Computed values

According to rev-vdW-DF2, CH₃NH₂_ads → CH₂NH₂_ads + H_ads on silicon-terminated TiSi₂(111) with the C54 structure (remark: the barrier may be too low, as DFT didn't follow the whole path) has a C–H distance in the transition state, breaking bond of 1.67 Å, an imaginary frequency of the transition state (magnitude, rigid slab) of 471 cm-1, a Bader charge on the adsorbate in the transition state (net) of -0.74 e and a ZPVE correction to the forward barrier height of -0.17 eV. According to DFT (r2SCAN), TaRuP (Pnma) (axes b < a < c) has an a-axis lattice constant of 6.300 Å, a b lattice parameter of 3.712 Å and a lattice constant c of 7.163 Å. At the RPBE//rev-vdW-DF2 level, the reaction Cu(hfac)2* → Cu(hfac)* + hfac* on Al-terminated θ-CuAl2(001) precovered with 0.5 hfac per nm² (1.83 nm² cell, hfac: hexafluoroacetylacetonate) (remark: an adsorbed state may be short-lived; it may split as it lands; the surface itself rearranges; no saddle was found on the path; the top lies below the separated reactants or products) shows an energy barrier of the proposed pathway from the adsorbed reactant of -0.17 eV. At the r2SCAN+rVV10//rev-vdW-DF2 level, the reaction SiH3N(CH3)2* → N(CH3)2* + SiH3* on Ru/Si-terminated CsCl-type RuSi(110) (remark: not checked against measurements) shows an energy change of the surface reaction, each species adsorbed on its own of 0.72 eV. At the DFT (PBEsol) level, boron-doped wurtzite GaN (8.33% of cation sites) ((0001) film, -3% biaxial strain, Ga₄₄B₄N₄₈ SQS cell, homogeneous polarization switching via the h-BN-like structure) (remark: not checked against measurements) shows a ferroelectric switching barrier of 540.7 meV per formula unit and an energy of the polarization-reversed state with respect to the starting state, for a fixed dopant arrangement of -0.1 meV per formula unit. According to r2SCAN-D4//ωB97X-D3(BJ), the gas-phase DEA reaction ZnFCl + e⁻ → ZnF + Cl⁻ (remark: not checked against measurements) has a thermochemical reaction threshold ΔE(0 K) of 0.78 eV. At the ωB97X-D3(BJ) level, gaseous WO(SiH3O)(SiH3)Cl2 shows a dipole moment of 3.29 D. At the LAK + Boltzmann transport with a constant mean free path level, ScPt2Sn (Fm-3m) (r2SCAN structure) (remark: the same calculation in r2SCAN missed its lab check; the lattice has imaginary phonons at 295 K in one or more functionals) shows an ordinary Hall coefficient R_0 in the weak-field limit at 295 K (negative for electron-like carriers) of 0.201 ×10⁻¹⁰ m³/C. At the r2SCAN on r2SCAN+rVV10 geometries level, La in place of Hf at the head-to-tail 90° domain wall on (011) in polar orthorhombic (Pca21) Hf0.5Zr0.5O2 (a twin that exchanges b and c, by the operation (a,c,b), cations ordered in planes that alternate along a, charge -1, defect at (0, 0, 0) of the non-polar parent's cell, one defect per 75 Å² of wall) (remark: not checked against measurements; the periodic cell distorts the wall's potential step; uncorrected for its images' field, which can attract the wall) shows an abs(ΔE) between the two domains of 0.001 eV. According to r2SCAN+rVV10, an antipolar o-HfO₂ (001) film (Pbca, freestanding, 6 cation layers thick) (reference cell for hkl: 10.0 × 5.2 × 5.0 Å, adsorbate loading per face: 2 HF per 52 Å²) (remark: not checked against measurements; sensitive to the arrangement of H) has an unsigned vacuum potential jump ΔV_vac between opposite faces of 0.00 eV and a shift in bulk-based ionization potential from the bare-slab value (averaged over both surfaces) of 0.48 eV. According to ωB97M-V//ωB97X-D3(BJ), the gas-phase dissociative ionization e⁻ + Sn(OMe) → Sn⁺ + OCH3 + 2 e⁻ (remark: not checked against measurements) has a thermochemical reaction threshold ΔE(0 K) of 10.12 eV. At the ωB97M-V//PBE0-D3(BJ) level, gaseous RhCp(CO)(CNMe) (CNMe: methyl isocyanide) shows a ground-state multiplicity of 1. According to DFT (r2SCAN), an In atom (bonded to 6 O at 2.05 to 2.62 Å) in amorphous In-Ga-Zn oxide (In:Ga:Zn = 3:1:1) (defect-free, quenched sample 1) (remark: such values missed their lab check, which had only other elements; a learned potential made the glass) has a quadrupole coupling constant C_Q of ¹¹⁵In of 216 MHz and an EFG asymmetry parameter η of 0.59. According to r2SCAN+rVV10, antipolar orthorhombic (Pbca) ZrO2 with In on 6.25% of the cation sites and compensating vacancies on 1.56% of the O sites (stress-free, one quasi-random Zr30In2O63 cell) (remark: not checked against measurements) has a calculated VBM–CBM gap (counting any defect levels) of 3.8 eV. At the ωB97M-V//ωB97X-D3(BJ) level, the reactant complex of the gas-phase abstraction WO2Cl2 + H → WO2Cl + HCl (doublet) (remark: not checked against measurements; strong spin-orbit coupling is left out) shows a H_rel (298 K, separated reactants as zero) of 2.4 kJ/mol. At the HSE06 on r2SCAN geometries level, an In atom (with a share of the trapped electrons; neighbours O at 2.11, 2.14, 2.28 and 2.57 Å; nearest metal In at 2.87 Å; 2.08 Å from the defect) at an O vacancy (charge 0; the missing O was bonded to 2 In and 2 Ga; nearest metals In at 2.1 Å, In at 2.1 Å, Ga at 2.1 Å, Ga at 2.4 Å and In at 3.5 Å) in amorphous In-Ga-Zn-O (In:Ga:Zn = 3:2:1) (remark: such values missed their lab check, which had only other elements; a learned potential made the glass) shows a quadrupole coupling constant C_Q of ¹¹⁵In of -372 MHz and an EFG asymmetry parameter η of 0.16.